Computed values

At the r2SCAN+U shifted to the HSE06 gap level, Tl2MgMnF6 [Fm-3m] shows a threshold energy for direct absorption of 10 per micrometer of 5.79 eV, an α_direct at λ = 589 nm of 0.00 per μm and an ideal solar cell efficiency for a 0.5 μm thick absorber with direct absorption only of 0.0 %.
At the r²SCAN level, InAlSn2 [P4/mmm] shows a mean atomic volume of 24.6 Å³/atom.
According to r²SCAN, Zr2Ni2Ga [P4/mbm] (remark: metallic, and in good metals electrons carry most of the heat) has a Pugh's ratio B/G of 2.52, a vl of 5.43 km/s, a shear sound velocity of 2.77 km/s, an average elastic wave velocity vm of 3.10 km/s, a Debye temperature of 366 K and a minimum phonon thermal conductivity of 0.96 W/mK.
At the r²SCAN level, BaMg7Ag5 [Imm2] shows a real relative permittivity (n² − k²) at 633 nm of -16 and an absorptive part ε2 of the complex permittivity for 633 nm light of 7.4.
According to r²SCAN, Y2MgHf [P4/mmm] has an ε2^inter(3 eV) of 9.5 and an ε2^inter(5 eV) of 4.0.
According to r2SCAN+rVV10, FrIrCl6 [R-3m] has an EFG tensor eigenvalue Vzz for Fr of 8.46 ×10²¹ V/m², a quadrupole asymmetry parameter for francium of 0.00, an EFG tensor eigenvalue Vzz for Cl of 21.3 ×10²¹ V/m², a quadrupole asymmetry parameter for chlorine of 0.09, an abs(CQ) for Cl of 42.1 MHz and a highest nuclear quadrupole resonance frequency of chlorine of 21.1 MHz.
At the r2SCAN+rVV10 level, Hg3Se2Br2 [C2/m] shows an elastic modulus c46 of 0.6 GPa.
At the r²SCAN level, Sc7In3 [Immm] (remark: metallic, and in good metals electrons carry most of the heat) shows a Pugh's ratio B/G of 1.58, a vl of 5.18 km/s, a shear sound velocity of 3.03 km/s, an average elastic wave velocity vm of 3.36 km/s, a Debye temperature of 351 K and a minimum phonon thermal conductivity of 0.77 W/mK.